Q: What does rev-vdW-DF2 give for the band of the Si-H stretch of SiH bonded to C and two Si (one mode per cell) at the reacting site after the step SiH4(g) → SiH3* + H* (at the two atoms of one dimer (bare Si and bare C)) on bare Si(001)-2×1 (A_cell = 2.4 nm²) (remark: the product may have lower forms)?
A: The harmonic wavenumber is 2070 cm-1.

Q: What does r2SCAN+rVV10 give for the band of the bend of OH bonded to Si (mixed with the motion of the slab's own bonds; the lower in wavenumber of 2 such; one mode per cell) at the reacting site after the step O-H* + SiH2I2 → O-SiH2I* + HI on α-cristobalite SiO2(101) with 4.9 single silanols per nm² (1.6 nm² cell) (remark: such values missed their lab check in r2SCAN+rVV10; the product may have lower forms; less sure, as it couples to atoms that were held)?
A: The harmonic wavenumber is 840 cm-1.